Calculated properties

At the HSE06-D3(BJ)//r²SCAN+rVV10 with a CCSD(T) cluster correction level, the reaction SiH2Cl2(g) + H* → SiH2Cl* + HCl(g) (exchange with a surface group; the molecule's Si atom gives one of its own H atoms to the leaving group, and takes the surface's) at a surface Si atom on 4H-SiC(11-20) with an adlayer of H (lateral cell size 1.07 nm²) (remark: not checked against measurements) shows a reactant adsorption energy (negative if bound) of -0.39 eV, a reaction energy after byproduct desorption, relative to the separated reactants of 0.80 eV, a net energy change for adsorption plus surface reaction, starting from separated reactants and excluding product desorption of 0.55 eV and a desorption energy of the gaseous byproduct of 0.25 eV.